## GeTiO4 (P-4m2)
DFT-PBE results
theoretical band-gap energy: 1.9 eV

## HfZrN$_{2}$ (P-6m2)
LAK results
E$_{form}$: -1.8 eV/atom

## ZnGeSi2N4 (I-4), at 8 GPa
DFT-r2SCAN results
length of lattice vector a: 4.655 angstrom
c-axis length: 7.964 angstrom
crystal density: 4.816 g cm⁻³
mean distance to the closest neighbouring atom: 1.835 angstrom
mean bond length between the Zn site and its 4 nearest neighbours: 2.099 angstrom

## PbZnSSe (P3m1), -3% strain applied along the [0001] axis
DFT (LDA) results
wavenumber of the lowest-lying optical phonon at the Brillouin zone centre (negative if imaginary): 17.91 cm^-1

## Sc2O3 (R-3m), on the lattice of V2O3
DFT-PBEsol results
elastic constant C$_{11}$: 58.58 GPa
elastic constant C$_{12}$: -8.23 GPa
elastic constant C$_{13}$: -4.32 GPa
elastic constant C$_{33}$: 33.92 GPa
elastic constant C$_{44}$: -14.77 GPa

## stannite Cu$_{2}$HgSiTe$_{4}$
WC results
atomic volume: 28 Å^3/atom

## cadmium metastannate (CdSnO$_{3}$) (C2/m)
DFT-r2SCAN results
atomic volume: 14 Å^3/atom

## AgAl (P-6m2), +1.6% strain applied along the [0001] axis
DFT-PBE results
mean ε$_{trans}$: -0.449 %